Calculated properties

r2SCAN molecular dynamics gives one impact of a neutral 50 eV Ar atom on chlorinated m-HfO2(-111) with 2.3 on-top Cl and 6.9 bridge-site Cl per nm² (incident along the normal, aimed at a point 0.1 Å from the highest Hf atom, on a line that passes 0.10 Å from Hf at the top and 1.27 Å from O 1.5 Å below the top, slab at 0 K, depths below the host's highest atom, negative above it) (remark: one trajectory, not a mean) a total kinetic energy of the slab atoms after 109.3 fs of 11.24 eV and a total kinetic energy of the slab atoms after 442.9 fs of 8.43 eV.